With r2SCAN+rVV10, we obtain for amorphous Si70Ba20La10 oxynitride with 16% N (remark: a learned potential made the glass) an electronic dielectric constant of 2.95 and a static dielectric constant of 9.88.
With r2SCAN+rVV10, we obtain for non-crystalline aluminum boron zirconium oxide (Al0.7B0.25Zr0.05O1.525) (remark: a learned potential made the glass; this method failed its lab check; its conductivities tend to be low) a Allen-Feldman thermal conductivity (600 K) of 1.47 W/(m K).
Calculations on non-crystalline Si0.275B0.637C0.088:H (9 at.% H, 1.872 g/cm3) with r2SCAN+rVV10 (remark: a learned potential made the glass) yield a Cahill-Pohl minimum thermal conductivity at 300 K of 1.4 W/(m K), a Cahill-Pohl minimum thermal conductivity at high temperature of 1.9 W/(m K), a longitudinal speed of sound of 8.38 km/s and a transverse speed of sound of 5.17 km/s.
With r2SCAN+rVV10, we obtain for amorphous C64H26B10 at 2.076 g/cm³ (remark: a learned potential made the glass) a Cahill-Pohl minimum thermal conductivity at 300 K of 1.9 W/(m K), a Cahill-Pohl minimum thermal conductivity at high temperature of 3.5 W/(m K), a longitudinal speed of sound of 11.1 km/s and a transverse speed of sound of 6.34 km/s.
With HSE06, we obtain for electrons trapped by the film itself in amorphous Ge2As3Se5 (remark: this method missed its lab check; a learned potential made the glass; often inside a band) a standard deviation over sites of the vertical level above valence band (charge -1 to -2) of 0.26 eV.
Calculations on non-crystalline Zr5WN4 with r2SCAN (remark: a learned potential made the glass; some cells are partly ordered) yield a density of 7.65 g/cm³.
With r2SCAN, we obtain for amorphous Zr71Sr20Hf9 oxide (remark: a learned potential made the glass) a static dielectric constant of 19.944.
Calculations on non-crystalline SiAlON (24.9 at.% Si, 14.6 at.% Al, 38.1 at.% O and 22.4 at.% N) with r2SCAN+rVV10 (remark: a learned potential made the glass; this method failed its lab check; its conductivities tend to be low) yield a Allen-Feldman thermal conductivity (100 K) of 0.485 W/(m K), a Allen-Feldman thermal conductivity (150 K) of 0.756 W/(m K), a Allen-Feldman thermal conductivity (200 K) of 0.961 W/(m K), a Allen-Feldman thermal conductivity (250 K) of 1.11 W/(m K), a Allen-Feldman thermal conductivity (400 K) of 1.38 W/(m K) and a Allen-Feldman thermal conductivity (500 K) of 1.47 W/(m K).